Computed values

Formula & Case & Functional & Remark & Result \\
\hline
(2×2)-O/Ru(0001) with 1/4 ML of O at hcp sites & reaction BuSH → SBu* + H* (by S-H scission, on the surface's metal atoms; BuSH = butanethiol), 1.01 nm² periodic slab model & rev-vdW-DF2//r2SCAN+rVV10 & not checked against measurements & energy change from isolated reactants to adsorbed products, surface annealed -2.22 eV \\
reaction MoCp(NO)* → Mo(Cp)* + NO* on Mo(110) & - & r2SCAN+rVV10//rev-vdW-DF2 & this method puts whole depositions too far uphill & surface reaction energy ΔE, each adsorbate in its own cell 0.19 eV \\